Calculated properties

r2SCAN run on tetragonal SrTiO3 (I4/mcm), Rh on Ti's site, net spin 1 μB at charge 0 and 0 μB at charge -1 (remark: depends on the cell's size; may include a distortion of the host itself; this method missed its lab check) finished: acceptor level (0/−) above E_v = 0.81 eV, acceptor level (0/−) below E_c = 1.50 eV